Tm5PdGe2 in #63, N at an interstitial site; DFT (r2SCAN) (remark: 4f moments left out); binding energy of one added N atom 3.73 eV; volume that one added N atom takes up -6.5 Å³; change of the cell's net moment with one N atom added 0.00 μB
Ca3CdSe4 in #221, (310)-oriented surface; r²SCAN+rVV10; surface energy 0.68 J/m²
λ-Ta2O5, (010)-oriented surface; DFT (r2SCAN); surface energy 0.80 J/m²
NaSc8TaW3C9F6 in #8; DFT (r2SCAN); bulk modulus 87 GPa
YPaO4 in #12; DFT (r2SCAN); electronic permittivity 4.98; lowest optical vibration at Γ 85 cm⁻¹; highest vibration at Γ, with the longitudinal shift 658 cm⁻¹
MgBe7Si8P16 in #81; LAK; volume 17.4 Å³ per atom
Nb3S4 in #176, (10-10)-oriented surface; r²SCAN+rVV10; surface energy 0.97 J/m²
Na5Au3Hf4O12 in #189; DFT (r2SCAN); bulk modulus 86 GPa
Cu13NiO8 in #8; DFT (r2SCAN) (remark: the magnetic order is undecided); net magnetic moment 0.13 μB per atom
LaNb2O6 in #51; DFT (r2SCAN) (remark: the magnetic order is undecided); net magnetic moment 0.05 μB per atom
LaPt12 in #139; DFT (r2SCAN); shear modulus 42.3 GPa; Young's modulus 119 GPa
L11 PtAg in R-3m; DFT (r2SCAN); net magnetic moment 0.00 μB per atom
TlDy15O23(O2) in #1, (113)-oriented surface; DFT (r2SCAN); surface energy 1.05 J/m²
GdFeSc30Te16Se32 in #25; hybrid DFT (HSE06); calculated band gap 1.22 eV
Ta14HgGa3SnC10 in #156; DFT (r2SCAN); bulk modulus 222 GPa
Hf9Zr12N22 in #156; DFT (r2SCAN); volume 12.1 Å³ per atom